r2SCAN+rVV10 predicts that monoclinic KSnFI2 in P2_1/m (remark: doubtful) has a mean electron mass of 0.79 m_e.

r2SCAN-L gives monoclinic InRhF6 in C2/m (remark: doubtful) a mean electron mass of 2.07 m_e.

TASK predicts that a sheet of rhombohedral PbAt2 in R-3m (3 monolayers) has a mean electron mass of 0.24 m_e.

r²SCAN predicts that BaAs2Te2Se6 in P-1 has a mean electron mass of 0.69 m_e.